First-principles data

## sylvanite (AuAgTe₄)
revPBE results
shear modulus of a randomly oriented polycrystal: 13.3 GPa
Young's modulus (isotropic average): 32.7 GPa
isotropic Poisson's ratio: 0.223
elastic stiffness constant C11: 44.8 GPa
elastic stiffness constant C12: 12.6 GPa
elastic stiffness constant C13: 15.0 GPa

## beta-FeB (Pnma)
r2SCAN+rVV10 results
ΔEf: -0.26 eV per atom
observed: formation enthalpy = -71.13 kJ/mol, or -0.3686 eV/atom (298 K)